First-principles data

## Zr5Pb3As [P63/mcm], (10-10) surface, slab: large
RPBE results
H adsorption energy (RPBE): -0.87 eV

## Zr₂Ni₃(101) surface [Fdd2, no. 43]
RPBE results
H adsorption energy (RPBE): -0.66 eV
OH adsorption energy (RPBE): -1.854 eV
energy of adsorption of H minus that of OH using the Hammer–Hansen–Nørskov revised PBE (RPBE) functional: 1.20 eV

## Zr5Ga2C3 [R-3m], (0001) surface
RPBE results
H adsorption energy (RPBE): -1.199 eV

## BiIn₂Te₃(001) surface [Immm, no. 71]
RPBE results
remark: relaxed again to a volume 10% larger than its try's
H adsorption energy (RPBE): 0.54 eV
OH adsorption energy (RPBE): 0.23 eV
energy of adsorption of H minus that of OH using the Hammer–Hansen–Nørskov revised PBE (RPBE) functional: 0.31 eV

## NbPt2 [Immm], (110) surface
RPBE results
H adsorption energy (RPBE): -0.30 eV
CH₃ adsorption energy (RPBE): 0.81 eV
energy of adsorption of H minus that of CH₃ using the Hammer–Hansen–Nørskov revised PBE (RPBE) functional: -1.11 eV

## Li₄Pd₃Ga(0001) surface [R3m, no. 160], slab: large
RPBE results
H adsorption energy (RPBE): -0.32 eV
S adsorption energy (RPBE): -1.772 eV
ΔE_H* − ΔE_S* (RPBE): 1.45 eV

## HfTa₂N(110) surface [P4/nmm, no. 129], slab: large
RPBE results
H adsorption energy (RPBE): -0.96 eV
N adsorption energy (RPBE): -3.02 eV
ΔE_H* − ΔE_N* (RPBE): 2.07 eV

## PdAu3 [I4/mmm], (112) surface
RPBE results
H adsorption energy (RPBE): 0.01 eV
O adsorption energy (RPBE): 2.47 eV
ΔE_H* − ΔE_O* (RPBE): -2.46 eV

## Ni₃Pt₄Sn(114) surface [I4/mmm, no. 139]
RPBE results
H adsorption energy (RPBE): -0.44 eV
S adsorption energy (RPBE): -1.55 eV
ΔE_H* − ΔE_S* (RPBE): 1.11 eV

## BaGa [R-3m], (0001) surface
RPBE results
H adsorption energy (RPBE): -0.53 eV
O adsorption energy (RPBE): -1.87 eV
ΔE_H* − ΔE_O* (RPBE): 1.34 eV

## V₃Te₂(001) surface [I4/mmm, no. 139]
RPBE results
H adsorption energy (RPBE): 0.64 eV

## Ti5TaN6 [C2/m]
RPBE results
H adsorption energy (RPBE): -0.29 eV
OH adsorption energy (RPBE): -1.184 eV
energy of adsorption of H minus that of OH using the Hammer–Hansen–Nørskov revised PBE (RPBE) functional: 0.89 eV

## La₂SnAs(111) surface [Cmcm, no. 63]
RPBE results
H adsorption energy (RPBE): -0.05 eV

## YPd₆Ga₄(202̄1) surface [P6̄m2, no. 187]
RPBE results
H adsorption energy (RPBE): -0.41 eV
S adsorption energy (RPBE): -1.60 eV
ΔE_H* − ΔE_S* (RPBE): 1.19 eV

## trirutile V₂WO₆(110) surface
RPBE results
H adsorption energy (RPBE): -0.16 eV

## CoPd₈(301) surface [I4/mmm, no. 139]
RPBE results
H adsorption energy (RPBE): -0.43 eV

## GdNi₂Zn₃(101̄0) surface [P6/mmm, no. 191]
RPBE results
H adsorption energy (RPBE): -0.524 eV
CO adsorption energy (RPBE): -1.12 eV
energy of adsorption of H minus that of CO using the Hammer–Hansen–Nørskov revised PBE (RPBE) functional: 0.59 eV

## WNiP(112̄1) surface [P6̄2m, no. 189]
RPBE results
H adsorption energy (RPBE): -0.71 eV

## Sr7Bi3O2 [I4/mmm], (001) surface
RPBE results
remark: relaxed again to a c axis 6% longer than its try's
H adsorption energy (RPBE): -0.97 eV
OH adsorption energy (RPBE): -2.42 eV
energy of adsorption of H minus that of OH using the Hammer–Hansen–Nørskov revised PBE (RPBE) functional: 1.45 eV

## CdAlSbTe(112̄0) surface [R3m, no. 160]
RPBE results
H adsorption energy (RPBE): 0.45 eV

## TiAuAl₂(111) surface [P4/mmm, no. 123], slab: large
RPBE results
H adsorption energy (RPBE): -0.35 eV
OH adsorption energy (RPBE): -1.275 eV
energy of adsorption of H minus that of OH using the Hammer–Hansen–Nørskov revised PBE (RPBE) functional: 0.92 eV

## delafossite CuAlO2 [R-3m], (01-12) surface
RPBE results
H adsorption energy (RPBE): 1.10 eV

## LiY₄Zn₃(001) surface [I4/mmm, no. 139]
RPBE results
H adsorption energy (RPBE): -0.63 eV
S adsorption energy (RPBE): -3.83 eV
ΔE_H* − ΔE_S* (RPBE): 3.20 eV

## TiMnBe₄(111) surface [F4̄3m, no. 216]
RPBE results
H adsorption energy (RPBE): -0.82 eV
N adsorption energy (RPBE): -2.16 eV
ΔE_H* − ΔE_N* (RPBE): 1.339 eV

## Ni₂O(PO₄) [I4₁/amd, no. 141], (001)-oriented surface
RPBE results
H adsorption energy (RPBE): -1.38 eV

## Pd₅Au₇(001) surface [C2/m, no. 12]
RPBE results
H adsorption energy (RPBE): -0.28 eV

## Fe3Pt7 [C2/m], (11-1) surface
RPBE results
H adsorption energy (RPBE): -0.40 eV

## Hf2Ti3Ga4 [Cmcm], (100) surface, slab: large
RPBE results
H adsorption energy (RPBE): -1.099 eV

## Mg3FeAl9Si5 [P-62m], (0001) surface
RPBE results
H adsorption energy (RPBE): -0.25 eV

## Rh₂CdGe(102) surface [P4/mmm, no. 123]
RPBE results
H adsorption energy (RPBE): -0.383 eV

## Heusler CuAuZn2 [Fm-3m], (110) surface
RPBE results
H adsorption energy (RPBE): 0.18 eV
OH adsorption energy (RPBE): 0.05 eV
energy of adsorption of H minus that of OH using the Hammer–Hansen–Nørskov revised PBE (RPBE) functional: 0.13 eV

## tetragonal iron hemiboride(211) surface [I4/mcm, no. 140]
RPBE results
H adsorption energy (RPBE): -0.58 eV
CH₃ adsorption energy (RPBE): 0.67 eV
energy of adsorption of H minus that of CH₃ using the Hammer–Hansen–Nørskov revised PBE (RPBE) functional: -1.25 eV